DLPNO-CCSD(T)/CBS//B3LYP-D4 plus ωB97M-V/SMD solvation with no outer waters and a literature proton hydration energy gives the aqueous complexation equilibrium GeCl$_2$(OH)$_3$⁻ + H⁺ + Cl⁻ = GeCl$_3$(OH)$_2$⁻ + H$_2$O (remark: not checked against measurements, and ωB97M-V/SMD's mean absolute error on binding constants is 8.1 log units) a log_10 K (25 °C) of 4.5. PBE0-D3(BJ)/SMD//B3LYP-D4 with no outer waters and a literature proton hydration energy gives the aqueous complexation equilibrium MoOCl(OH)$_3$(H$_2$O)⁻ + H⁺ + Cl⁻ = MoOCl$_2$(OH)$_2$(H$_2$O)⁻ + H$_2$O (remark: not checked against measurements, and ωB97M-V/SMD's mean absolute error on binding constants is 8.1 log units) a log_10 K (25 °C) of 10.9.